First-principles data

r2SCAN shifted to the HSE06 gap predicts that Cm5Nb2O12 in C2/m has a theoretical absorption onset energy minus bandgap of 0.22 eV, an absorption threshold for vertical transitions at α = 10 μm⁻¹ of 1.91 eV, a 589 nm absorption coefficient due to k-conserving transitions of 0.14 per μm and an ideal PCE at 0.5 μm absorber thickness (direct transitions only) of 11.5 %.

r2SCAN+rVV10 shifted to the HSE06 gap gives Rb₂CeTe₃ in C2/m, no. 12 a theoretical absorption onset energy minus bandgap of 0.10 eV, an absorption threshold for vertical transitions at α = 10 μm⁻¹ of 1.63 eV, a 589 nm absorption coefficient due to k-conserving transitions of 24 per μm and an ideal PCE at 0.5 μm absorber thickness (direct transitions only) of 29.6 %.

r2SCAN shifted to the HSE06 gap+SOC gives KBi2CuS4 in Cmc21 a theoretical absorption onset energy minus bandgap of 0.10 eV, an absorption threshold for vertical transitions at α = 10 μm⁻¹ of 1.97 eV, a 589 nm absorption coefficient due to k-conserving transitions of 13 per μm and an ideal PCE at 0.5 μm absorber thickness (direct transitions only) of 28.1 %.

r2SCAN+U shifted to the HSE06 gap gives Na₂WMoO₆ in P2₁/c, no. 14 a theoretical absorption onset energy minus bandgap of 0.82 eV, an absorption threshold for vertical transitions at α = 10 μm⁻¹ of 1.22 eV, a 589 nm absorption coefficient due to k-conserving transitions of 20 per μm and an ideal PCE at 0.5 μm absorber thickness (direct transitions only) of 2.0 %.